With r2SCAN-D4/SMD//B3LYP-D4 with no outer waters, we obtain for the ligand-exchange equilibrium [In(H2O)6]³⁺ + C5HF6O2⁻ ⇄ [In(C5HF6O2)(H2O)4]²⁺ + 2 H2O in aqueous medium (ligand, in any protonation state: hexafluoroacetylacetonate) (remark: the same calculation in ωB97M-V/SMD missed its lab check; the method's mean absolute error on like measurements is 8.8 log units) a log10 of the stability constant at 25 °C of 7.5.
Calculations on a two-atom system of uncharged Fe and Os in free space (lowest electronic state found, relative to the separate atoms) with scalar-relativistic MP2 (remark: not checked against measurements) yield a pair interaction energy at an interatomic distance of 0.3 Å of 10790.7 eV and a pair interaction energy at an interatomic distance of 0.35 Å of 7142.0 eV.
Calculations on *CH3CCHC → *CH2CCHC + *H on the Co/Si-terminated CoSi(100) facet with r2SCAN+rVV10//rev-vdW-DF2 (remark: not checked against measurements; the slab's lower magnetic state isn't used) yield a ΔE of reaction with adsorbates at infinite separation of 0.50 eV.
With RPBE//rev-vdW-DF2, we obtain for the decomposition of surface-bound CH3C(O)NC to surface-bound CH2C(O)NC and hydrogen adatom on Ni(111) an intrinsic activation energy of the surface step, from the adsorbed reactant of 1.87 eV.
Calculations on SiCl4 adsorbed on fluorinated rutile SnO2(110) with 4.7 terminal and 4.7 bridging F per nm² (coverage 0.78 per nm², intact) with RPA@PBEsol//r2SCAN+rVV10 (remark: not checked against measurements; depends on the slab's thickness; at best metastable, as a reacted form is lower in r2SCAN+rVV10) yield an adsorption energy E_ads (negative = exothermic) of -0.29 eV.
With RPBE//rev-vdW-DF2, we obtain for AlH2Cl adsorbed on Al/Ir-terminated IrAl(110) (remark: the same calculation in rev-vdW-DF2 missed its lab check on binding energies; a bond is so stretched that an adsorbate may be little more than its pieces) a ΔG of adsorption at 200 °C and a pressure of 10 Pa, harmonic adsorbate model of -1.84 eV, a ΔG of adsorption at 300 °C and a pressure of 10 Pa, harmonic adsorbate model of -1.59 eV and a ΔG of adsorption at 400 °C and a pressure of 10 Pa, harmonic adsorbate model of -1.35 eV.
With r2SCAN+rVV10//rev-vdW-DF2, we obtain for ZnF2* on Ru(0001) (remark: the same calculation in rev-vdW-DF2 missed its lab check) an E_ads (negative if bound) of -2.29 eV and a reaction energy of formation from solid zinc, gaseous HF and gaseous H2 of -1.71 eV.
Calculations on Cl loss from MoOCl4* to give MoOCl3* and Cl* on the Si-terminated (112) facet of tetragonal-phase MoSi2 already carrying 19.4 Mo adatoms per nm² (1.24 nm² cell) with RPBE//rev-vdW-DF2 (remark: the saddle has no imaginary mode on a rigid slab; an earlier saddle may be higher; the top lies below the separated reactants or products) yield a TS energy vs. gas-phase reactant of -5.93 eV.
Calculations on the prismatic SF lying in the (11-20) plane of hexagonal aluminium nitride (AlN) in P63mc (with a shift of 1/2[1-101], repeated every 30 Å) with HSE06 on r2SCAN geometries (remark: not checked against measurements) yield a calculated band gap of the perfect crystal of 5.596 eV.
With ωB97M(2)//PBE0-D3(BJ), we obtain for the gas-phase reaction [Ti(OiPr)4]2 → 2 Ti(OiPr)4 (remark: not checked against measurements) a heat of dissociation at 298 K of 99.6 kJ mol⁻¹.
With r2SCAN+rVV10, we obtain for a substrate-free ZrO2 film with a thickness of 5 cation layers, cut parallel to the (111) plane of the polar Pca21 crystal (polar axis c, at -1.5% biaxial strain, with 1 × (OH⁻ added on the positive face and H⁺ added on the negative face) per 44 Å² cell) (remark: not checked against measurements; sensitive to the arrangement of H) a vacuum-level shift on going from the negatively to the positively polarised face of 0.22 eV and an ionisation energy minus that of the adsorbate-free film (taken from the bulk valence band edge, mean of both sides) of -0.63 eV.
With r2SCAN+rVV10, we obtain for a free-standing HfO2 slab (parent phase: monoclinic P21/c, orientation: (010), cation layers: 6) (with 1 × (O replaced by 2 Cl) on each face per 26 Å² cell) (remark: not checked against measurements) a layer-averaged bond length for cation layer 1 (layer 1 outermost, both faces averaged) of 2.132 Å, a layer-averaged bond length for cation layer 2 (layer 1 outermost, both faces averaged) of 2.130 Å and a layer-averaged bond length for cation layer 3 (layer 1 outermost, both faces averaged) of 2.128 Å.
With HSE06 hybrid DFT, we obtain for a missing Zr atom in zircon-type ZrSiO4 (charge +1, spin 1/2, about C1 symmetry, nucleus: Zr with 8 O at 2.09 to 2.30 Å, 4.21 Å from the atom with the most spin) (remark: the state is in doubt; the isotropic part is numerically unsure by about 3 MHz; the isotropic part lacks core polarization) a ⁹¹Zr principal hyperfine coupling constant of smallest magnitude of 0.56 MHz, a ⁹¹Zr hyperfine interaction tensor eigenvalue of second-largest magnitude of 0.86 MHz and a zirconium-91 principal hyperfine coupling (largest in magnitude) of 1.10 MHz.
With scalar-relativistic CCSD(T), we obtain for a two-atom system of uncharged H and Re in free space (lowest electronic state found, head-on collision, by centre-of-mass energy) (remark: not checked against measurements; lacks spin-orbit coupling, which matters here) a classical turning point at 1 eV of 1.195 Å, a classical turning point at 3 eV of 1.115 Å, a classical turning point at 10 eV of 0.956 Å, a classical turning point at 30 eV of 0.762 Å and a classical turning point at 100 eV of 0.545 Å.
With r2SCAN + defect scattering theory, we obtain for interstitial N in orthorhombic lutetium monosilicide (LuSi) in Cmcm (remark: not checked against measurements) an orientationally averaged specific residual resistivity (dilute limit) of 33.8 μΩ cm per at.%, a specific residual resistivity along the a axis (dilute limit) of 49.1 μΩ cm per at.%, a specific residual resistivity along the b axis (dilute limit) of 43.3 μΩ cm per at.% and a c-axis residual resistivity per atomic percent in the dilute limit of 8.97 μΩ cm per at.%.
Calculations on the reaction O-H* + Ru(tmm)(CO)3 → O-Ru(CO)3(tmm·H)* (Ru(tmm)(CO)3 = tricarbonyl(trimethylenemethane)ruthenium) on methylated amorphous SiO2 (a model of SiOCH), with 2.8 Si-CH3 and 1.4 OH per nm² (1.45 nm² cell) with rev-vdW-DF2//r2SCAN+rVV10 (remark: r2SCAN+rVV10 missed its lab check on barriers; one patch of a glass that a learned potential made; the saddle may be that of another motion; the slab may have a lower form) yield an energy barrier with respect to the adsorbed state of 1.01 eV and a transition-state energy relative to the separated reactants of 0.47 eV.
With HSE06 on r2SCAN+rVV10 geometries, we obtain for a substrate-free Hf0.5Zr0.5O2 film with a thickness of 3 cation layers, cut parallel to the (010) plane of the polar Pca21 crystal (polar axis c, Hf and Zr in alternate planes, bare) (remark: not checked against measurements) an E(parent bulk) − E(monoclinic P21/c bulk) of 66.5 meV per cation.
Calculations on the gas-phase dissociation Ge(SiMe3)Cl3 → Ge(SiMe3)Cl2 + Cl with r2SCAN-D4//ωB97X-D3(BJ) (remark: not checked against measurements) yield a bond dissociation energy (BDE) at 0 K of 3.85 eV.
Calculations on the gas-phase ion-pair formation e⁻ + IrCp(CO)(NH3) → Ir(CO)(NH3)⁺ + Cp⁻ + e⁻ with r2SCAN-D4//ωB97X-D3(BJ) (remark: not checked against measurements) yield a thermodynamic threshold (T = 0 K) of 8.76 eV.
Calculations on 1L-Ga2Se3 (α-In2Se3 type) (at -2% biaxial strain, uniform polarization reversal at fixed lattice) with r2SCAN meta-GGA (remark: not checked against measurements) yield a switching barrier of 55.81 meV per 5-atom cell.
Calculations on the recoil ejection of SiCl from the surface of Si(111) with one Si-H bond per outermost atom, of which 7.8 per nm² are converted to Si-Cl (kick along the outward normal to the group SiCl as a whole, which has 3 Si-Si bonds to the surface and whose Si lies 2.06 Å below the highest atom, 1.15 nm² cell at 0 K, one trajectory after a recoil of 8.435 eV) with r2SCAN molecular dynamics yield an upward displacement of the SiCl after 140.08 fs of 3.51 Å and an upward displacement of the SiCl after 181.07 fs of 4.02 Å.
With DFT (PBEsol), we obtain for zinc blende Al0.83Sc0.17N with Ga on 50% of the cation sites (stress-free, one quasi-random Ga24Al16Sc8N48 cell) (remark: not checked against measurements) an energy difference from the wurtzite phase, E − E_wurtzite of 42.5 meV per formula unit.
Calculations on RuF3 adsorbed on Al-terminated RuAl(100) precovered with 5.6 CH3 per nm² (1.07 nm² cell) with RPBE//rev-vdW-DF2 (remark: the same calculation in rev-vdW-DF2 missed its lab check on clean surfaces; the layer rearranges into a higher form than its reference, and a lower one may exist) yield an E_ads (negative if bound) of -5.31 eV.
With r2SCAN+rVV10, we obtain for the reaction W(CO)6 → WC6O6* (in which the surface's Si-N bond parts) on amorphous Si3N4 with 4.3 NH2 and 4.3 NH per 100 Å² of surface (1.16 nm² cell) (remark: one patch of a glass that a learned potential made; the slab has a lower form) an O–Si separation at the saddle point for the bond that forms of 2.33 Å, a C–N separation at the saddle point for the bond that forms of 1.51 Å, a dTS(Si–N) of the bond cleaved in the reaction of 1.91 Å and a lower bound on the magnitude of the imaginary vibrational frequency at the transition state of 163 cm-1.
With r2SCAN+rVV10, we obtain for ZrO2 (polar orthorhombic Pca2₁) doped with Ni on 3.12% of the cation sublattice and charge-balanced by vacancies on 1.56% of O sites (stress-free, one quasi-random Zr31NiO63 cell, uniform polarization reversal with the polar and spacer layers swapping roles) a V‡ per cation site of 34.01 Å³ and a calculated band gap (at the transition state) of 2.47 eV.
Calculations on gaseous Ga(NH3) (name: amminegallium) with binary-encounter-Bethe (BEB) theory on Hartree-Fock orbitals with an ωB97M-V threshold (remark: not checked against measurements) yield a peak electron-impact total ionization cross section (TICS) of 8.04 Å² and an energy of the electron-impact ionisation cross-section maximum of 53 eV.
With B2GP-PLYP-D3(BJ)//ωB97X-D3(BJ), we obtain for the gas-phase dissociative ionization e⁻ + Zr(NH2)(NMe2) → Zr(NMe2)⁺ (rearranged) + NH2 + 2 e⁻ (remark: not checked against measurements; a ground state's spin is unsure) a thermodynamic threshold (T = 0 K) of 9.90 eV.
With DFT (PBEsol), we obtain for ZrO2 (polar orthorhombic Pca2₁) doped with Yb on 12.5% of the cation sublattice and charge-balanced by vacancies on 3.12% of O sites (stress-free, one quasi-random Zr28Yb4O62 cell, single domain, axis 1 the long one and 3 along the polarization as counted from fluorite) (remark: not checked against measurements) a piezoelectric constant e31 of 0.47 C/m², a piezoelectric constant e32 of -1.15 C/m², a piezoelectric constant e15 of 0.03 C/m² and a piezoelectric constant e24 of 1.05 C/m².
With PBEsol on HSE06 geometries, we obtain for the model's only O atom bonded to two Si and one Al in the amorphous Al2O3 in a stack of a-Al2O3/a-Si3N4 stack (remark: atoms' shifts narrowly missed their lab check; one small model of the interface) an O 1s binding energy shift without final-state screening, with zero at the mean line inside the amorphous Al2O3 film of 1.76 eV.
With r2SCAN ΔSCF, we obtain for an In atom (with a share of the trapped electrons; neighbours O at 2.15, 2.15, 2.28 and 2.35 Å; nearest metal In at 2.94 Å; 2.03 Å from the defect) at an O vacancy (charge 0; the missing O was bonded to 2 In and 2 Ga; nearest metals In at 2.0 Å, In at 2.0 Å, Ga at 2.1 Å, Ga at 2.5 Å and Ga at 3.1 Å) in amorphous InGaO_x (In/Ga = 1/5) (remark: not checked against measurements; a learned potential made the glass) an In 3d core-level binding energy shift relative to the In average in the defect-free film of -0.43 eV.
With HISS, we obtain for B incorporated on the Ge sublattice complexed with a missing Si atom in zinc-blende SiGe in F-43m (an ordered alloy, net spin 2 μB at charge -1 and 1 μB at charge -2) (remark: the spin is unsure; the pair isn't bound at some charges) a mass-weighted lattice relaxation ΔQ between the -1 and -2 charge states of 2.71 amu^½ Å and a largest shift in atomic position between the relaxed -1 and -2 charge states of 0.15 Å.
With RPBE, we obtain for Cu at the Al(111)/TiN(111) coincidence interface with Ti-terminated TiN (one solute atom per 0.90 nm², matched at 13:12 surface cells, rotated by 16.1°, TiN strained by -1.7% and -1.7%) (remark: not checked against measurements; an idealized interface, with no sites tried inside the TiN) a lowest segregation energy, referenced to a substitutional site in bulk Al (negative values favour segregation) of -0.13 eV.